Calculated properties

With r2SCAN, we obtain for an O atom (bonded to 1 In, 1 Ga and 2 Zn; 3.14 Å from the defect) at an O vacancy holding one H (charge -1; as H on metal; the missing O was bonded to 2 In and 1 Zn; nearest metals Zn at 1.7 Å, In at 1.7 Å, In at 2.3 Å, Zn at 3.2 Å and In at 3.3 Å) in low-density non-crystalline InGaZnO4 (mass density 5.53 g/cm³) (remark: not checked against measurements; a learned potential made the glass; metals trap two of the electrons, and in HSE06 such forms are almost never as stable as charge +1; without the cell's charged background, about 0.2 eV higher per unit of positive charge; with the core hole its sign may differ) an O 1s binding energy shift without final-state effects, relative to the O average in the defect-free film of 0.08 eV and a change in the atom's initial-state O 1s binding energy on introducing the defect of -0.12 eV.